| Formula | Case | Theory | Remark | top of the proposed energy profile, referenced to the individually adsorbed reactants [eV] |
|---|---|---|---|---|
| PtF₆(a) + SiH₃(a) → PtF₅(a) + SiH₃F(a) step at the silicon-terminated (011) plane of PtSi (indexed with b < a < c) | - | RPBE//rev-vdW-DF2 | no saddle, as the path falls straight to the products; further bonds break past the saddle | 0.70 |
| reaction RhCp(CO)2* + H* → Rh(CO)2* + CpH* on Rh(111) precovered with 12.7 H per nm² | supercell area of 1.57 nm² | optB88-vdW//rev-vdW-DF2 | the same calculation in rev-vdW-DF2 missed its lab check on clean surfaces' barriers; the barrier may be too high, as the path starts above the reactants' lowest state; no saddle was found on the path | 2.27 |